## tetragonal Tl2PdBr2Cl4 (100) (I4/mmm, no. 139), 13.9 Å film
DFT (PBEsol) results
surface energy: 0.09 J m⁻²

## tetragonal Al4FeSc2Si2 (I4/mmm, no. 139), neutral argon in an interstitial position (Ar_i), 36-atom cell
r²SCAN+rVV10 results
N(E) within ~0.4 eV of EF: 0.383 states/eV per atom